formula & system & method & remark & initial-state Ga 1s binding-energy shift (relative to its element's mean in the defect-free film) [eV] & initial-state Ga 1s binding-energy shift (relative to the same atom without the defect) [eV] \\
\hline
amorphous Ga-Zn-O with Ga:Zn = 5:1 & Ga atom (bonded to 4 O; 2.98 Å from the defect) at an O vacancy (charge +2; the missing O was bonded to 3 Ga; nearest metals Ga at 1.9 Å, Ga at 2.6 Å, Ga at 2.8 Å, Ga at 3.0 Å and Ga at 3.0 Å) & DFT-r2SCAN & not checked against measurements; a learned potential made the glass; includes a lasting rearrangement of the glass; without the cell's charged background, about 0.2 eV higher per unit of positive charge; with the core hole its sign may differ & 0.16 & -0.09 \\